Calculations on H-lanthanum borate with r²SCAN yield a net magnetic moment of 0.00 μB/atom.
With r2SCAN+rVV10, we obtain for LiInSnTe4 [I-4] a net magnetic moment of 0.00 μB/atom.
With PBE, we obtain for monoclinic zirconia [C2/c, monoclinic] a net magnetic moment of 0.00 μB/atom.
Calculations on Be5Se4I2 [P-4m2] with r2SCAN+rVV10 yield a net magnetic moment of 0.00 μB/atom.